Computed values

Within GGA-PBEsol, Ruddlesden-Popper distrontium stannate (space group I4/mmm, No. 139) is found to have an atomic volume of 14.8 A^3/atom.
Zr2SnBaO6 (space group Pmm2, No. 25) was studied in GGA-PBEsol, where its ρ equals 6.089 g/cc, its average nearest-neighbor distance equals 2.156 Å, its cell parameter a equals 4.159 Å, its cell parameter along the b axis equals 8.321 Å, its c-axis lattice parameter equals 4.212 Å and its mean distance d_avg of the 4 nearest atoms from the Sn site equals 2.371 Å.